MN15-L gives Mg2HgBeSe4 (R3m, #160) a hole conductivity effective mass (directional harmonic mean) of 0.395 m_0.

r²SCAN predicts that PtCuPd4Fe2 (Cmmm, #65) has an avg. distance from Pt to its 12 NNs of 2.719 angstrom.

WC predicts that Al2Zn2Gd (I4/mmm, #139) has an electronic DOS in a window of about ±0.2 eV centered on the Fermi energy of 0.298 states/eV per atom, a spin polarization near the Fermi level of -25.83 % and a largest atomic spin magnetic moment of 6.977 μB.

BEEF-vdW predicts that AgLaSrSe3 (Cmcm, #63) has an atomic volume of 29 Å³/atom.

PBEsol gives VMo2CrO6 (R3) (at 4 GPa) a lowest q = 0 optical phonon frequency ν_opt (minus sign if imaginary) of 225.1 cm-1.

HSE06 gives ZnNb2C (P6_3/mmc, #194) (+2% (10-10) biaxial strain, out-of-plane dimension fixed) a lowest q = 0 optical phonon frequency ν_opt (minus sign if imaginary) of 64.72 cm-1.

r2SCAN+SOC gives Ti2Ru3RhAl2 (I-4m2) an atomic volume of 14 Å³/atom.

LDA predicts that LuSeF (P4/nmm, #129) (remark: doubtful: it includes the strain energy of another functional's geometry) has an E_f of -2.9 eV atom⁻¹.